Calculations on BaPbF$_4$ in P4/mmm with MS1 yield a formation enthalpy of -3.1 eV per atom.
Calculations on SnPbSe$_4$O$_{12}$ in P-1 with MACE-MPA-0 (machine-learned potential) yield a formation enthalpy of -1.1 eV per atom.
With r2SCAN, we obtain for VMoP$_2$ in Pmc2$_1$ a formation enthalpy of -0.8 eV per atom.
Calculations on ZrTi5O3 in P31m with RPA@r2SCAN yield a formation enthalpy of -1.9 eV per atom.
With r2SCAN, we obtain for AgTlTe in P4/nmm a formation enthalpy of -0.3 eV per atom. In experiments on AgTlTe (Pnma), the formation enthalpy is -62.8 kJ/mol, or -0.217 eV/atom (298 K, EMF).
With SevenNet-l3i5 (machine-learned potential), we obtain for ScIn3Se6 in R3 a formation enthalpy of -0.7 eV per atom.
With HSE06, we obtain for Ta$_5$Cr in P4/mmm a formation enthalpy of 0.2 eV per atom.
Calculations on ScAl$_2$Ga$_2$N$_5$ in R3m with r2SCAN yield a formation enthalpy of -1.2 eV per atom.
Calculations on KAgTe in P6$_3$/mmc with SevenNet-l3i5 (machine-learned potential) yield a formation enthalpy of -0.7 eV per atom.
With TM, we obtain for BeS in P4$_2$/mnm a formation enthalpy of -1.0 eV per atom. Experimentally, BeS (F-43m) has a formation enthalpy of -55.8 kcal/mol (298 K).
With r2SCAN, we obtain for MoAl in Cm a formation enthalpy of -0.2 eV per atom.
With RPA@r2SCAN, we obtain for TiAlC in P4/nmm a formation enthalpy of -0.5 eV per atom.